YScPd<sub>2</sub>Ga<sub>2</sub> [#164] by DFT-HSE06 -> theoretical E<sub>gap</sub> 0.0 eV
CsAgLi2Sn2S4 [Cm] by PBE0 -> theoretical E<sub>gap</sub> 2.8 eV
NaRhSSe [#160] by DFT-HSE06 -> theoretical E<sub>gap</sub> 1.8 eV
cubic HfV<sub>2</sub>O<sub>7</sub> [#205] by DFT-PBEsol -> theoretical E<sub>gap</sub> 2.7 eV
RbScSe<sub>2</sub> [#164], on the lattice of KScSe2 by DFT (LDA) -> theoretical E<sub>gap</sub> 1.3 eV
Ba<sub>3</sub>Sc<sub>4</sub>O<sub>9</sub> [#148] by evGW@r²SCAN -> theoretical E<sub>gap</sub> 5.9 eV
CdZn<sub>2</sub>SSe<sub>2</sub> [#44] by DFT-HSE06 -> theoretical E<sub>gap</sub> 2.1 eV
Li2ZnGeS4 [I-42m] by r²SCANh -> theoretical E<sub>gap</sub> 3.3 eV; vs lab value: Li2ZnGeS4 (α, orthorhombic): band gap 4.07 eV
AlB<sub>5</sub>N<sub>6</sub> [#156], +1.5% biaxial strain in the (0001) plane by GFN1-xTB (tight binding) -> theoretical E<sub>gap</sub> 1.2 eV
TiIrNiZn [#119] by DFT-PBEsol -> theoretical E<sub>gap</sub> 0.0 eV
InBiS [C2/m] by HSE06+D3(BJ) -> theoretical E<sub>gap</sub> 0.8 eV
Na2InGaS4 [I-4], on the lattice of Na2InGaSe4 by WC -> theoretical E<sub>gap</sub> 1.8 eV
TiAg2Au [Fmmm] by DFT-HSE06 -> theoretical E<sub>gap</sub> 0.0 eV
tetradymite-type Bi<sub>2</sub>Te<sub>2</sub>Se by r²SCAN+D4 -> theoretical E<sub>gap</sub> 0.6 eV; vs lab value: band gap 0.29 eV (maximum of Bi2Te3-Bi2Se3 solid solutions, near this composition)
NaAsTe2 [R-3m] by optB88-vdW -> theoretical E<sub>gap</sub> 0.8 eV
VB<sub>2</sub> [#166] by HSE12s+SOC -> theoretical E<sub>gap</sub> 0.0 eV; vs lab value: VB2 (phase not stated): band gap 0 eV (metallic, no gap)
TeSe<sub>2</sub> [#12], -1% uniaxial strain along [001] by optB86b-vdW (remark: doubtful: it relaxed to a cell whose proportions differ from the given one's by over 8%) -> theoretical E<sub>gap</sub> 0.1 eV
CoInSi [#11], +3% biaxial strain in the (010) plane, other dimensions held by DFT (LDA) -> theoretical E<sub>gap</sub> 0.0 eV
KMgPCl<sub>6</sub> [#149] by vdW-DF3-opt1 -> theoretical E<sub>gap</sub> 3.1 eV
In<sub>2</sub>AlGaAs<sub>2</sub>Sb<sub>2</sub> [#6], -3% biaxial strain in the (001) plane by DFT-PBEsol -> theoretical E<sub>gap</sub> 0.0 eV
YScInN<sub>3</sub> [#156], -3% biaxial strain in the (0001) plane, other dimensions held by DFT-HSE06 -> theoretical E<sub>gap</sub> 2.0 eV
Be2CuGaTe4 [I-42m] by DFT-HSE06 -> theoretical E<sub>gap</sub> 1.6 eV
Ti<sub>6</sub>Nb<sub>3</sub>NiPd<sub>2</sub> [#65], +2.25% shear strain between [100] and [001] by BEEF-vdW -> theoretical E<sub>gap</sub> 0.0 eV
ZrW<sub>2</sub>S<sub>5</sub>Se [#8], +0.75% biaxial strain in the (001) plane by DFT-HSE06 -> theoretical E<sub>gap</sub> 0.0 eV
WC-type NbN [#187], -1% uniaxial strain along [11-20] by DFT (LDA) -> theoretical E<sub>gap</sub> 0.0 eV; vs lab value: unstrained NbN (δ, cubic, Fm-3m): band gap 0 eV (a metal, no gap)
CdSnGeZnS<sub>4</sub> [#6] by evGW0@r²SCAN (remark: doubtful: differences from other cells or methods may come from unequal k-meshes, smearings or other settings) -> theoretical E<sub>gap</sub> 1.6 eV
SrNiSi<sub>3</sub> [#42] by DFT-r2SCAN -> theoretical E<sub>gap</sub> 0.0 eV
RaP2O6 [P-31m] by r²SCAN+D4 -> theoretical E<sub>gap</sub> 4.9 eV
HfMo4 [R-3m] by DFT-HSE06 -> theoretical E<sub>gap</sub> 0.0 eV
CsTiO<sub>6</sub>Cl [#149], +1.2% biaxial strain in the (0001) plane by PBEsol+DMFT -> theoretical E<sub>gap</sub> 3.0 eV
MgHg3ZnTe5 [R3m], -1.2% uniaxial strain along [11-20] by DFT-r2SCAN (remark: doubtful: the gap is so narrow that the bands may be crossed or inverted) -> theoretical E<sub>gap</sub> 0.1 eV
MgHg<sub>3</sub>S<sub>4</sub> [#115] by DFT-HSE06 -> theoretical E<sub>gap</sub> 1.2 eV